Task: estimate the DFT-r2SCAN result for monoclinic ScIn₃S₆ (space group P2₁/m).
Answer: density-of-states mass of conduction electrons 1.7 m_0, effective conduction band density of states (300 K) 5.3e+19 cm⁻³, energy separation to the next conduction band 0.23 eV, mh* 1.6 m_0, valence-band density-of-states effective mass 3.0 m_0 and effective density of states in the valence band at 300 K 1.3e+20 cm⁻³

Q: What does r2SCAN+rVV10 give for monoclinic silver antimony selenide (AgSbSe₂) (space group C2/c)?
A: The density-of-states mass of conduction electrons is 1.4 m_0, the effective conduction band density of states (300 K) is 4.1e+19 cm⁻³, the energy separation to the next conduction band is 0.00 eV, the mh* is 0.61 m_0, the valence-band density-of-states effective mass is 1.6 m_0 and the effective density of states in the valence band at 300 K is 5.3e+19 cm⁻³.

Task: estimate the DFT-r2SCAN result for Pm3DyO6 (space group R-3).
Answer: density-of-states mass of conduction electrons 0.47 m_0, effective conduction band density of states (300 K) 8.1e+18 cm⁻³, energy separation to the next conduction band 0.49 eV, mh* 6.9 m_0, valence-band density-of-states effective mass 16 m_0 and effective density of states in the valence band at 300 K 1.6e+21 cm⁻³

Task: estimate the DFT-r2SCAN result for cubic K₂NaInF₆ (space group Fm3̄m).
Answer: density-of-states mass of conduction electrons 0.60 m_0, effective conduction band density of states (300 K) 1.2e+19 cm⁻³, energy separation to the next conduction band 3.93 eV, mh* 11 m_0, valence-band density-of-states effective mass 36 m_0 and effective density of states in the valence band at 300 K 5.5e+21 cm⁻³

Task: estimate the r2SCAN+rVV10 result for triclinic C₂₄H₂₆N₄O₄ (space group P1̄).
Answer: density-of-states mass of conduction electrons 12 m_0, effective conduction band density of states (300 K) 1e+21 cm⁻³, energy separation to the next conduction band 0.66 eV, mh* 15 m_0, valence-band density-of-states effective mass 13 m_0 and effective density of states in the valence band at 300 K 1.1e+21 cm⁻³

Task: estimate the r2SCAN+rVV10 result for orthorhombic Rb₂Mg₃GeAs₄ (space group C222).
Answer: density-of-states mass of conduction electrons 0.92 m_0, effective conduction band density of states (300 K) 2.2e+19 cm⁻³, energy separation to the next conduction band 1.16 eV, mh* 0.78 m_0, valence-band density-of-states effective mass 1.5 m_0 and effective density of states in the valence band at 300 K 4.6e+19 cm⁻³

Q: What does DFT-r2SCAN give for Mg3P2 (space group P42/nmc)?
A: The density-of-states mass of conduction electrons is 0.34 m_0, the effective conduction band density of states (300 K) is 4.9e+18 cm⁻³, the energy separation to the next conduction band is 0.14 eV, the mh* is 1.2 m_0, the valence-band density-of-states effective mass is 3.9 m_0 and the effective density of states in the valence band at 300 K is 2e+20 cm⁻³.

Q: What does r2SCAN+rVV10 give for triclinic C₂₂H₂₂O₄ (space group P1̄)?
A: The density-of-states mass of conduction electrons is 4.9 m_0, the effective conduction band density of states (300 K) is 2.7e+20 cm⁻³, the energy separation to the next conduction band is 1.74 eV, the mh* is 2.8 m_0, the valence-band density-of-states effective mass is 2.7 m_0 and the effective density of states in the valence band at 300 K is 1.1e+20 cm⁻³.